Simulation summary

surface reaction Al(CH₃)₃(a) → Al(CH₃)₂(a) + CH₃(a) on Al-terminated θ-CuAl₂(001) with a pre-existing CH₃ adlayer of density 4.1 nm⁻², simulation cell of 1.46 nm² in the surface plane by harmonic transition-state theory on rev-vdW-DF2 (remark: this method missed its lab check on clean surfaces' barriers; the saddle has no imaginary mode on a rigid slab; the surface itself rearranges; may be too fast, as any rise to the separated fragments isn't counted) -> log10 of the unblocked reaction probability per gas-surface encounter at 300 °C (no blocking by the layer) -0.9
reaction of Si(NH₂)₃-N(SiH₃)₂ (SiN cluster model) with liquid water to break the Si-N bond, extra explicit H2O: 3, medium: pure water, mechanism: associative by ωB97M-V/SMD//B3LYP-D4 (remark: this method missed its lab check; probably overstates the barrier, as another protonated group would leave first; ωB97M-V's Si-N barriers are far below those from measured etch rates) -> gas-phase ΔE_el part of the activation Gibbs energy at 25 °C 80.8 kJ mol⁻¹, continuum solvation contribution to the Gibbs energy of activation at 25 °C 10.4 kJ mol⁻¹, ZPE contribution to ΔG‡ at 25 °C -10.3 kJ mol⁻¹, ΔH‡_thermal (25 °C, excl. ZPE) -4.4 kJ mol⁻¹, activation entropy term −TΔS‡ at 25 °C 13.0 kJ mol⁻¹
Si-O bond breaking by HF(aq) plus H₃O⁺(aq) in SiO₂ modeled as a SiF₃-OSi(OH)F₂ cluster, reactants plus 3 explicit H2O, preformed etchant complex conc. 1 M, associative mechanism by LC-ωPBE-D3(BJ)/SMD//B3LYP-D4 (remark: this method missed its lab check; the change with temperature is unreliable) -> lg(k/s⁻¹) per bond from Eyring theory at 80 °C and c(preassociated etchant) = 1 mol/L 4.5
gas-phase dissociation SiH(OMe)3⁺ → SiH(OMe)2⁺ + OCH3 by ωB97M-V//ωB97X-D3(BJ) (remark: not checked against measurements) -> D(0 K) 1.70 eV